Crystal; Symmetry; Method; Result
Ba2Sr3Bi3; P63/mcm; r2SCAN+rVV10; "minimum Sr–Bi interatomic distance 3.35 angstrom; minimum Ba–Bi interatomic distance 3.63 angstrom"
CaLa2NiPt8; R-3m; DFT (r2SCAN); "minimum Ni–Pt interatomic distance 2.63 angstrom; nearest-neighbour spacing d(Pt–Pt) 2.72 angstrom; minimum La–Pt interatomic distance 3.05 angstrom; minimum Ca–Pt interatomic distance 3.14 angstrom"
Sc₂CrHfS₆; R3; DFT (r2SCAN); "minimum Cr–S interatomic distance 2.50 angstrom; minimum Hf–S interatomic distance 2.51 angstrom; minimum Sc–S interatomic distance 2.55 angstrom"
Rb3CmP2S8; P21; r2SCAN+rVV10; "minimum P–S interatomic distance 2.01 angstrom; shortest Cm–S bond length 2.85 angstrom; minimum Rb–S interatomic distance 3.27 angstrom"
C8H4N16O2; P21/c; r2SCAN+rVV10; "minimum H–N interatomic distance 1.03 angstrom; minimum C–H interatomic distance 1.08 angstrom; nearest-neighbour spacing d(N–N) 1.26 angstrom; minimum C–N interatomic distance 1.31 angstrom; minimum O–N interatomic distance 1.34 angstrom"
Ag₅BiTe₄; Pmmn; r2SCAN+rVV10; "minimum Ag–Te interatomic distance 2.74 angstrom; minimum Bi–Te interatomic distance 2.98 angstrom"
CaPd₃Sb; Imma; DFT (r2SCAN); "minimum Pd–Sb interatomic distance 2.60 angstrom; minimum Ca–Pd interatomic distance 2.88 angstrom"
Rb₃Pb₂USe₆; C2/m; r2SCAN+rVV10; "minimum U–Se interatomic distance 2.78 angstrom; minimum Pb–Se interatomic distance 3.07 angstrom; minimum Rb–Se interatomic distance 3.36 angstrom"
Au₄Ga₃; I4/mmm; DFT (r2SCAN); minimum Au–Ga interatomic distance 2.53 angstrom
La6RuTe5; C2/m; r2SCAN+rVV10; "minimum La–Ru interatomic distance 2.88 angstrom; minimum La–Te interatomic distance 3.23 angstrom"
Ti₁₁CuP₈; Pbam; DFT (r2SCAN); "minimum Cu–P interatomic distance 2.41 angstrom; minimum Ti–P interatomic distance 2.43 angstrom"
Sc₄W₂Ga₃C₃; C2/c; DFT (r2SCAN); "minimum W–C interatomic distance 2.07 angstrom; minimum Sc–C interatomic distance 2.27 angstrom; nearest-neighbour spacing d(Ga–Ga) 2.63 angstrom"
C6H12O6; P-1; r2SCAN+rVV10; "minimum H–O interatomic distance 0.98 angstrom; minimum C–H interatomic distance 1.10 angstrom"
NaNi₂CoF₈; Cmmm; r2SCAN+U; "minimum Co–F interatomic distance 1.89 angstrom; minimum Ni–F interatomic distance 1.98 angstrom; minimum Na–F interatomic distance 2.14 angstrom"
Sr₃Co₂Ga₃; C2/m; DFT (r2SCAN); "nearest-neighbour spacing d(Co–Co) 2.31 angstrom; minimum Co–Ga interatomic distance 2.42 angstrom; minimum Sr–Co interatomic distance 2.90 angstrom; minimum Sr–Ga interatomic distance 3.30 angstrom"
Ga3Al13; Amm2; DFT (r2SCAN); "minimum Ga–Al interatomic distance 2.80 angstrom; nearest-neighbour spacing d(Al–Al) 2.81 angstrom"
CaZnPI; R-3m; r2SCAN+rVV10; "minimum Zn–P interatomic distance 2.47 angstrom; minimum Ca–P interatomic distance 2.95 angstrom; minimum Ca–I interatomic distance 3.06 angstrom"
Mg2Au4ZnAl; R-3m; DFT (r2SCAN); "minimum Au–Al interatomic distance 2.73 angstrom; minimum Mg–Au interatomic distance 2.75 angstrom; minimum Au–Zn interatomic distance 2.80 angstrom"
CaSiP₂; C2/c; DFT (r2SCAN); "minimum Si–P interatomic distance 2.22 angstrom; minimum Ca–P interatomic distance 2.88 angstrom"
Ba₂Ca₂Sb₂S; I4/mmm; r2SCAN+rVV10; "minimum Ca–S interatomic distance 2.61 angstrom; minimum Ba–S interatomic distance 3.13 angstrom; minimum Ca–Sb interatomic distance 3.46 angstrom"
La3SeS2; Immm; r2SCAN+rVV10; "minimum La–S interatomic distance 2.93 angstrom; minimum La–Se interatomic distance 2.97 angstrom"
CaYMg17; R3m; DFT (r2SCAN); "nearest-neighbour spacing d(Mg–Mg) 2.94 angstrom; minimum Y–Mg interatomic distance 3.50 angstrom; minimum Ca–Mg interatomic distance 3.60 angstrom"
Ti₄Ru₅Sn; P4/mmm; DFT (r2SCAN); "minimum Ti–Ru interatomic distance 2.65 angstrom; minimum Ru–Sn interatomic distance 2.75 angstrom"
Gd₂YNi₃Al₃; Amm2; DFT (r2SCAN); "minimum Ni–Al interatomic distance 2.55 angstrom; minimum Gd–Ni interatomic distance 2.87 angstrom; minimum Y–Ni interatomic distance 2.87 angstrom"